DFT results

At the r2SCAN level, Ta₃NbFe₈ (R3m, rhombohedral) shows a mean Bader basin volume (Ta) of 15.4 Å³, a mean Bader basin volume (Nb) of 14.7 Å³ and a mean Bader basin volume (Fe) of 12.6 Å³.

At the r2SCAN+rVV10 level, Cs₇Co₄Se₈ (C2/c, monoclinic) shows a mean Bader basin volume (Cs) of 38.9 Å³, a mean Bader basin volume (Co) of 12.3 Å³ and a mean Bader basin volume (Se) of 39.6 Å³.

According to r2SCAN, Dy2AlGe2 (P4/mbm) has a mean Bader basin volume (Dy) of 17.6 Å³, a mean Bader basin volume (Al) of 17.2 Å³ and a mean Bader basin volume (Ge) of 25.9 Å³.

At the r2SCAN level, Hf₃Sn₂S₈ (C2/m, monoclinic) shows a mean Bader basin volume (Hf) of 12.3 Å³, a mean Bader basin volume (Sn) of 25.4 Å³ and a mean Bader basin volume (S) of 29.5 Å³.

At the r2SCAN level, Ca₂Ni₆P₃ (P6̄2m, hexagonal) shows a mean Bader basin volume (Ca) of 11.8 Å³, a mean Bader basin volume (Ni) of 13.0 Å³ and a mean Bader basin volume (P) of 17.5 Å³.

At the r2SCAN level, elpasolite K₂LiScF₆ shows a mean Bader basin volume (K) of 17.8 Å³, a mean Bader basin volume (Li) of 3.0 Å³, a mean Bader basin volume (Sc) of 7.9 Å³ and a mean Bader basin volume (F) of 14.5 Å³.

At the r2SCAN level, HfMn₄Pt₁₅ (P4/mmm, tetragonal) shows a mean Bader basin volume (Hf) of 11.1 Å³, a mean Bader basin volume (Mn) of 9.6 Å³ and a mean Bader basin volume (Pt) of 16.9 Å³.

According to r2SCAN, PdZrF₆ (Fm3̄m, cubic) has a mean Bader basin volume (Pd) of 15.0 Å³, a mean Bader basin volume (Zr) of 9.9 Å³ and a mean Bader basin volume (F) of 16.5 Å³.

At the r2SCAN level, TaNb₂Mo (I4/mmm, tetragonal) shows a mean Bader basin volume (Ta) of 17.5 Å³, a mean Bader basin volume (Nb) of 16.8 Å³ and a mean Bader basin volume (Mo) of 18.3 Å³.

At the r2SCAN level, Ac(HSO₄)₃ (P6₃, hexagonal) shows a mean Bader basin volume (Ac) of 20.8 Å³, a mean Bader basin volume (H) of 2.0 Å³, a mean Bader basin volume (S) of 3.6 Å³ and a mean Bader basin volume (O) of 16.6 Å³.

According to r2SCAN, ZnPtTeO₆ (P4₂nm, tetragonal) has a mean Bader basin volume (Zn) of 8.1 Å³, a mean Bader basin volume (Pt) of 12.5 Å³, a mean Bader basin volume (Te) of 9.0 Å³ and a mean Bader basin volume (O) of 11.5 Å³.

According to r2SCAN+rVV10, Cs4PtP2 (R-3m) has a mean Bader basin volume (Cs) of 40.6 Å³, a mean Bader basin volume (Pt) of 33.1 Å³ and a mean Bader basin volume (P) of 40.9 Å³.